Y2Rh2Cu15 (R-3m) was studied in r2SCAN, where its volume per atom equals 13.6 Å³ per atom. ZrTi2Ga4 (I4/mmm) was studied in r2SCAN, where its volume per atom equals 16.5 Å³ per atom.